thallium monofluoride in Pbcm, No. 57; vdW-DF-cx; formation enthalpy: -1.71 eV atom⁻¹; vs measured: formation enthalpy -312.5 kJ/mol (298 K)
SrCoIr2Si2 in Cmmm; a learned potential, harmonic, on a structure that the potential relaxed and DFT didn't; MLIP-predicted lowest ω_opt(Γ) (< 0 if imaginary): 100 1/cm; maximum phonon frequency at Γ from a machine-learned interatomic potential (no NAC): 421 1/cm; lowest phonon frequency at cell-doubling wavevectors from a machine-learning potential (negative if imaginary): -106 1/cm; most negative phonon frequency (MLIP, 0 if no imaginary modes): -106 1/cm; phonon ω_max (MLIP): 450 1/cm
NaMg4(AsO4)3 in I-42d; r²SCAN; εs: 7.6
MgGaGe in P4/nmm; r²SCAN; formation enthalpy: 0.03 eV atom⁻¹
FeZn2H6 in Fm-3m, No. 225; r²SCAN; volume per atom: 6.7 Å3/atom
Ti2NbIn in Fm-3m, No. 225; r2SCAN+rVV10; formation enthalpy: -0.17 eV atom⁻¹
Ti2MoB2 in P4/mbm, No. 127; isotropic Eliashberg theory in PBEsol; isotropic Eliashberg Tc: 0.2 K
Ca4Mg3Hg in Im-3m; r²SCAN; net magnetic moment μ: 0.00 μB per atom
Hg3Se in P4/mmm, No. 123; r²SCAN; volume per atom: 26.5 Å3/atom
GaSi3P in Pmn2_1, No. 31; r²SCAN; computed E_gap: 1.02 eV
K2AgNbO4 in Pmm2, No. 25; r²SCAN; volume per atom: 16.1 Å3/atom
SbBr3 in P31c; r2SCAN+D3; electron DOS mass: 2.062 m_0; lightest principal electron mass: 0.597 m_0; heaviest principal electron mass: 1.405 m_0; energy separation to the next conduction band at the CBM: 0.00 eV; valence-band DOS effective mass: 1.173 m_0; mh* along the lightest direction: 1.243 m_0